formula  system  method  remark  G(products) − G(reactants) at 25 °C [kJ/mol]
aqueous-phase process Si(NH2)3(NHSiH3) + H2SO4 → SiH3(NH2) + Si(NH2)3(OS(O)2(OH))  un-ionized molecules at 1 M in pure water, without explicit solvation  r²SCAN-D4/SMD//B3LYP-D4  checked against only a few measurements  -121.5
the aqueous reaction HF + Si(OH)(NH2)2(N(SiH3)2) → SiF(OH)(NH2)2 + SiH3(NHSiH3)  undissociated molecules at 1 mol/L in pure water, no explicit solvent  LC-ωPBE-D3(BJ)/SMD//B3LYP-D4  checked against only a few measurements; the continuum hydrates HF too weakly  -76.1
the aqueous reaction HF + Si(OH)3(SiH3) → SiF(OH)3 + SiH4  undissociated molecules at 1 mol/L in pure water, no explicit solvent  PBE0-D3(BJ)/SMD//B3LYP-D4  checked against only a few measurements; the continuum hydrates HF too weakly  -142.8
HF + Si(OH)3(OSiF3) → SiF3(OH) + SiF(OH)3 (in water)  un-ionized molecules at 1 M in pure water, without explicit solvation  DLPNO-CCSD(T)/CBS//B3LYP-D4 plus ωB97M-V/SMD solvation  checked against only a few measurements; the continuum hydrates HF too weakly  -33.7